DFT results

Co12NbTi3 [Cmmm, No. 65] was studied in DFT-PBEsol, where its calculated band gap equals 0.00 eV. Zn5CdS6 [P3m1, No. 156] was studied in PBEsol+D3, where its calculated band gap equals 1.58 eV. Within DFT-HSE06, Ni2PBr [P-4m2, No. 115] is found to have a calculated band gap of 0.95 eV. Within DFT (LDA), ReMo2TiS8 [Pmm2, No. 25] (-0.5% biaxial strain in the (010) plane) is found to have a calculated band gap of 0.00 eV. Within DFT-HSE06, a sheet of CdO (on the lattice of SnO) is found to have a calculated band gap of 1.37 eV. BiGaPt2 [Pmmn, No. 59] (-3% biaxial strain in the (001) plane, other dimensions held) was studied in DFT-PBEsol, where its calculated band gap equals 0.00 eV. Within HSE06@PBE, Sb2Se2Te [R3m, No. 160] (remark: doubtful: the step to a band edge, which was taken from another method's bands, may not hold here) is found to have a calculated band gap of 0.21 eV. Al2GaPAs2 [P3m1, No. 156] was studied in GW (G₀W₀@PBE), where its calculated band gap equals 1.73 eV.